Computed values

Re_Ir in a-Ir45Ta55, site-averaged
functional: RPBE on r2SCAN geometries
remark: not checked against measurements; a learned potential made the glass; only 2 sites gave a value; sites were chosen for an easy hop of the host's atom
binding energy with an adjacent iridium vacancy, positive when binding is favorable: -0.06 eV
energy barrier for hopping into an adjacent Ir vacancy: 0.94 eV

Sn_Ir in a-Ir45Ta55, site-averaged
functional: RPBE on r2SCAN geometries
remark: not checked against measurements; a learned potential made the glass; only 2 sites gave a value; sites were chosen for an easy hop of the host's atom
binding energy with an adjacent iridium vacancy, positive when binding is favorable: 0.09 eV
energy barrier for hopping into an adjacent Ir vacancy: 0.38 eV